crystal & system & theory & remark & ¹⁷O QCC (C_Q) [MHz] \\
\hline
InGaZnO$_4$ quenched into the amorphous state at 270 K ps⁻¹ & O atom (bonded to 2 In, 1 Ga and 1 Zn; 3.04 Å from the defect) at interstitial H (charge -1; as a hydroxyl; nearest metals Zn at 2.4 Å, Ga at 2.4 Å, Ga at 2.5 Å, In at 2.7 Å and Zn at 2.7 Å) & HSE06 on r²SCAN geometries & such values missed their lab check; a learned potential made the glass; the structure isn't a minimum in HSE06; it may ionize in a larger cell; metals trap two of the electrons, and in HSE06 such forms are almost never as stable as charge +1 & -2.41 \\